First-principles data

## ordered Sn0.25Si0.75 (P3m1, trigonal)
r²SCAN results
calculated bandgap: 0.15 eV

## ordered In0.625Ga0.375N (P-4, tetragonal)
LAK results
calculated maximum gap around the Fermi energy: 0.756 eV
calculated energy of the lowest unoccupied state relative to the highest occupied state: 0.756 eV

## CSi2N4 (010) surface (P2_1/m, monoclinic), d_slab = 5.5 Å
GGA-PBEsol results
E_vac − E_VBM: 6.05 eV

## Al8Cu3Ir (C222, orthorhombic)
GGA-PBEsol results
mean density of states in a window of roughly ±0.4 eV centred on E_F: 0.379 states/eV per atom

## ScSbSTe2 (R3m, rhombohedral), sheet, 2-layer stack
PBE+D3(BJ) results
remark: doubtful
workfunction: 3.15 eV

## kotulskite (PdTe) (P6_3/mmc, hexagonal), (11-20) slab, d_slab = 8.4 Å
GGA-PBE results
workfunction: 4.75 eV

## rock-salt MgO (110) surface, d_slab = 11.9 Å
HSEsol results
calculated bandgap: 3.54 eV
measured: bulk MgO (magnesia, Fm-3m): band gap = 7.8 eV

## SnCdCu2Te4 (I-42m, tetragonal), substitutional Zn on the Cu site, 1 out of 8
GGA-PBEsol results
energy of substitution: -0.37 eV

## CuPt-ordered Ga0.5In0.5As (11-20) surface (R3m, rhombohedral), d_slab = 6.2 Å
optB88-vdW results
CBM depth below vacuum: 4.72 eV

## ordered Si0.5Ge0.5 (Iba2, orthorhombic), substitutional As on the Si site, with 6.25% arsenic
RPBE results
mean density of states in a window of roughly ±0.4 eV centred on E_F: 0.198 states/eV per atom

## InYN2 (001) surface (I4_1/amd, tetragonal), d_slab = 7.0 Å
HSE results
remark: doubtful: the step to a band edge, which was taken from another method's bands, may not hold here
E_vac − E_VBM: 4.20 eV

## NaI (Fm-3m), (110) surface, 11.3 Å film
GGA-PBEsol results
E_vac − E_VBM: 5.56 eV
measured: NaI (Fm-3m): ionisation energy = 7.3 eV (photoemission threshold)

## FeCo (100) surface (Cmmm, orthorhombic), d_slab = 6.9 Å
GGA-PBE results
mean density of states in a window of roughly ±0.2 eV centred on E_F: 1.040 states/eV per atom
degree of spin polarisation around E_F: -76.60 %
largest atomic spin magnetic moment: 2.858 μ_B

## ordered GeS0.4Te0.6 (Cm, monoclinic), neutral vacancy on the S sublattice (site 1 of 2), 30-atom simulation cell, with respect to the elemental phases
PET-OMat-S (machine-learned potential) results
energy of formation: 2.00 eV

## BiSnSbTe4 (R3m, rhombohedral), sheet, 1-layer
HSE06@PBE results
calculated lowest direct bandgap: 1.074 eV

## CdAlGaSe4 (I-4)
r²SCAN results
mean clamped-ion dielectric constant: 6.084
n_avg (long-wavelength limit, mean over directions): 2.466
double refraction (n_e − n_o): -0.016